Nb2W3 (Fmmm), (010) surface, 9.1 Å film / r2SCAN / calculated bandgap energy 0.0 eV
rocksalt CeS, (110) surface, 11.9 Å film / PBEsol / ⟨d_NN⟩ 2.762 Å / slab thickness between the outermost nuclei 10.04 Å / shortest interatomic distance 2.693 Å
Al2PAs (Pm, no. 6), neutral aluminum vacancy (site 2 of 6), 24-atom cell / HSE06 (remark: doubtful: the cell, or its vacuum, may be too small for this result) / calculated widest band gap in the vicinity of the Fermi level 0.968 eV / calculated E_LUMO − E_HOMO 0.717 eV / total magnetic moment per cell 1 μ_B / maximum atom-resolved spin moment 0.242 μ_B
PtGa2 (I4/mmm, no. 139), under -0.8% of biaxial strain in the (001) plane / PBE / electronic density of states near the Fermi level (within about 0.4 eV) 0.408 states/eV per atom
AlVC2 (P63mc, no. 186) / HSEsol / calculated widest band gap in the vicinity of the Fermi level 1.192 eV / calculated E_LUMO − E_HOMO 1.192 eV
InGaSe2 (P3m1, no. 156) / PBE+D3(BJ) / mean atomic volume 27 Å^3/atom
SrNi2As2 (Fmmm) / PBE / mean atomic volume 18 Å^3/atom
Li2TaNbO6 (I4mm) / PBEsol (remark: doubtful: the cell and its end members may not have kept one structure) / LiNbO3–LiTaO3 mixing energy (P4mm endmembers as reference) 1.958 meV per atom
TiSSe, nanosheet / PBEsol (remark: doubtful) / ionization potential (IP) 6.2 eV
CrB-type CaSi (Cmcm, no. 63), (001) surface, 7.7 Å film / r2SCAN / electronic density of states near the Fermi level (within about 0.2 eV) 0.427 states/eV per atom
AuZn (P63/mmc, no. 194), (10-10) surface, 3.4 Å film / rev-vdW-DF2 / work function 4.5 eV
InP, (110) thin film, about 8 Å thick / PBE0@PBE / ionization potential (IP) 6.0 eV